Crystal & Symmetry & Case & Theory & Remark & Specific surface energy [J/m²] \\
\hline
La3Ti2Ge4N11 & Pc & (0 1 0) slab & r2SCAN meta-GGA & - & 1.75 \\
NbMo2Tc3 & P-3m1 & (10-10) slab & r²SCAN+rVV10 & - & 3.22 \\
K2Sn2Se3 & I213 & (1 1 0) slab & r2SCAN meta-GGA & - & 0.20 \\
CaPt3O6 & Immm & (0 1 1) slab & r2SCAN meta-GGA & - & 1.09 \\
nitrogen(III) fluoride (NF3) & P-3 & (11-21) slab & r²SCAN+rVV10 & perhaps lowered by a distortion & 0.07 \\
Ag2CdSiTe4 & Pmn21 & (0 1 0) slab & r2SCAN meta-GGA & - & 0.14 \\
SnBi4As3 & R3m & (10-11) slab & r2SCAN meta-GGA & - & 0.21 \\
Rb2SnTe4 & P21/m & (1 0 -1) slab & r²SCAN+rVV10 & - & 0.22 \\
Ag2Hg3Ga2S2Cl6 & P-1 & (0 1 1) slab & r2SCAN meta-GGA & - & 0.08 \\
Co4Be3Si & Im-3m & (100) surface, no spin & r2SCAN meta-GGA & - & 3.21 \\
K2MgS2 & Ibam & (1 3 0) slab & r2SCAN meta-GGA & - & 0.33 \\
O3-NaTiO2 & R-3m & (0001) surface & r2SCAN meta-GGA & - & 0.90 \\
Na4Sn2Sb2IBr & R3m & (0001) slab & r²SCAN+rVV10 & - & 0.43 \\
famatinite Cu3SbS4 & I-42m & (102) surface & r2SCAN meta-GGA & - & 0.32 \\
Cs3TaTe4 & Pnma & (2 1 0) slab & r²SCAN+rVV10 & - & 0.25 \\
LaCu2Ga8 & I4/mmm & (1 0 3) slab & r2SCAN meta-GGA & - & 0.95 \\
BaLaCu2O6 & Fm-3m & (3 1 1) slab & r2SCAN meta-GGA & - & 1.11 \\
Ti5NbTe2 & P-4m2 & (2 1 0) slab & r²SCAN+rVV10 & - & 1.71 \\
ZnNiO2 & P4/mmm & (0 0 1) slab & r²SCAN+U & - & 0.99 \\
Cs3AlBi2 & P21/c & (100) surface & r²SCAN+rVV10 & may be polar & 0.31 \\
TaNbNi6 & Pmm2 & (2 0 1) slab, no spin & r2SCAN meta-GGA & - & 2.63 \\
C11b niobium disilicide & - & (1 1 0) slab & r2SCAN meta-GGA & - & 1.96 \\
K2CuHgSiAs3 & Pm & (010) surface & r²SCAN+rVV10 & - & 0.34 \\
zirconium diselenide (ZrSe2) & R-3m & (0001) slab & r²SCAN+D4 & - & 0.10 \\